DFT results

ordered Ga$_{0.8}$Al$_{0.2}$P$_{0.2}$As$_{0.8}$ (100) (space group I-4m2), 6.0 Å film by PBE+D3 -> electron affinity 4.65 eV
WSeTe, neutral Se-on-Te antisite in a sheet, 36-atom cell by DFT-PBEsol (remark: doubtful) -> electron affinity 3.49 eV
ordered Ge$_{0.4}$Si$_{0.6}$ (001) (space group C2/m), 16.1 Å film, hydrogen-capped by DFT-PBE -> electron affinity 3.77 eV
Sc$_2$O$_3$ (11-20) (space group R-3), 10.7 Å film by DFT-PBEsol -> electron affinity 2.76 eV